marcasite-type N$_2$Ru, (100) slab, 8.1 Å film / HSEsol+SOC (remark: doubtful: it includes the strain energy of another functional's geometry) / surface formation energy 2.91 J m-2
ε-NTi$_2$, (001) slab, 7.5 Å film / r2SCAN meta-GGA / surface formation energy 2.91 J m-2
Au$_4$La$_3$Sn$_2$ [C2/m], (010) slab, 4.7 Å film / HSE03 (remark: doubtful: it includes the strain energy of another functional's geometry) / surface formation energy 0.99 J m-2
Ca$_2$Mn$_2$NP$_2$ [C2/m], (010) slab, 5.5 Å film / DFT (PBEsol) / surface formation energy 1.69 J m-2
BaNiGe [P4/nmm], (100) surface, 10.3 Å film / BEEF-vdW (remark: doubtful: it includes the strain energy of another functional's geometry) / surface formation energy 0.64 J m-2
BaSr2Pd2 [Cmc21], (100) surface, 6.7 Å film / SevenNet-0 (machine-learned potential) / surface formation energy 0.35 J m-2
ordered Mg$_{0.4}$Cd$_{0.6}$S$_{0.6}$Se$_{0.4}$ [Imm2], (100) slab, 6.2 Å film / HSE06 hybrid DFT / surface formation energy 0.47 J m-2
CoCuSn$_2$ [P$\bar{6}$m2], (11$\bar{2}$0) slab, 8.0 Å film / r2SCAN meta-GGA (remark: doubtful) / surface formation energy 1.04 J m-2